First-principles data

Within PBEsol+DMFT, AuHf$_2$V (P4/mmm) is found to have a theoretical E$_g$ of 0.00 eV. Ag$_2$K$_2$S$_4$Th (C2/m) was studied in HSEsol, where its theoretical E$_g$ equals 2.31 eV. Within rev-vdW-DF2, La$_3$S$_6$Y (P3m1) is found to have a theoretical E$_g$ of 2.09 eV. Within PBEsol, RbCdCl$_3$ (rubidium cadmium chloride) (P6$_3$/mmc) is found to have a theoretical E$_g$ of 3.48 eV. Cd$_4$HgSe$_6$Zn (P1) was studied in GW (G0W0@r²SCAN), where its theoretical E$_g$ equals 1.16 eV. CaCu$_2$S$_2$Se$_2$Si (Fmm2) was studied in HSE06, where its theoretical E$_g$ equals 2.51 eV. Ge$_4$SiSn$_7$ (P3m1) was studied in LDA, where its theoretical E$_g$ equals 0.00 eV. wurtzite cadmium sulphide (uniaxial ε_[0001] = +2%, ε$_⊥$ = 0) was studied in HSE06, where its theoretical E$_g$ equals 2.13 eV. Experimentally, unstrained CdS (wurtzite, P63mc) has a band gap of 2.45 eV.